Computed values

compound & space group & system & theory & remark & conduction band minimum below the vacuum level [eV] \\
\hline
C6CoK2N6Na & No. 14 & (001) slab, top layer N, then K and C, from the bulk band edges & r²SCAN & - & 2.3 \\
Ba5Bi3O & I4/mcm & (001) surface, ending in 1.5 Ba (out of 2 Ba) over BiO, from the bulk band edges & r2SCAN+rVV10 & - & 2.2 \\
CdGeAsP & I212121 & (110) surface, ending in P over CdGe, from the bulk band edges & r²SCAN & - & 4.5 \\
F5SbSr & No. 57 & (100) slab, top layer 2 F, then Sb, from the bulk band edges & r²SCAN & - & 2.1 \\
Hg2ZnTe3 & Cc & (010) surface, ending in HgZnTe over Te, from the bulk band edges & HSE06 & - & 4.7 \\
CdNaSb & No. 62 & (001) slab, top layer Na, then Sb, from the bulk band edges & HSE06 & - & 2.9 \\
CuTi(PO4)2 & P21/m & (10-1) surface, ending in 2 O over O, from the bulk band edges & HSE06 & - & 5.0 \\
ThNI & P4/nmm & (001) surface, ending in I over Th, from the bulk band edges & HSE06 & - & 2.8 \\
AlGa3N4 & No. 6 & (010) slab, top layer Ga2N2, then GaAlN2, from the bulk band edges & r²SCAN & - & 3.2 \\
BaF5Y & No. 15 & (010) slab, top layer 2 F, then Ba, from the bulk band edges & r²SCAN & - & -0.8 \\
Al2S2Te & No. 109 & (110) slab, top layer S, then Al, from the bulk band edges & r2SCAN+rVV10 & - & 2.6 \\
LaF3 & P63/mmc & (0001) surface, ending in F over LaF, from the bulk band edges & r²SCAN & - & 2.1 \\
half-Heusler BiPdY & - & (111) slab, top layer Bi, then Pd, from the bulk band edges & r²SCAN & - & 4.5 \\
Ge4SSe3 & No. 31 & (010) slab, top layer Ge2Se2, then Ge2SeS, from the bulk band edges & r²SCAN & - & 3.5 \\
LiO4Re & No. 2 & (01-1) slab, top layer O, then 2 O, from the bulk band edges & r²SCAN & - & 3.6 \\
Zn4OS3 & P-43m & (110) surface, ending in Zn2OS over Zn, from the bulk band edges & HSE06 & - & 4.0 \\
half-Heusler TbNiSb & F-43m & (100) surface, ending in half a plane of Ni over TbSb, from the bulk band edges & r²SCAN & 4f levels left out & 3.3 \\
RbCrO3Cl & P21/c & (100) surface, ending in Cl over CrO, from the bulk band edges & HSE06 & - & 4.3 \\
Na2Nb2O21P6 & No. 176 & (0001) slab, top layer a half layer of Na, then Nb, from the bulk band edges & HSE06 & - & 3.6 \\
CaMn2P2 & No. 139 & (103) slab, top layer Mn, then P, from the bulk band edges & HSE06 & - & 3.2 \\
BCsNa2O3 & No. 59 & (010) slab, top layer Na, then CsBO3, from the bulk band edges & r²SCAN & - & -2.0 \\
YBO3 & Cmcm & (100) surface, ending in YBO3 over O, from the bulk band edges & HSE06 & - & 0.2 \\
MnTe5Zn4 & No. 8 & (11-4) slab, top layer MnTe5Zn4, then MnTe5Zn4, from the bulk band edges & HSE06 & - & 3.3 \\
spinel N4Sn3 & No. 227 & (211) slab, top layer a half layer of Sn2N4, then N, from the bulk band edges & r²SCAN & - & 5.4 \\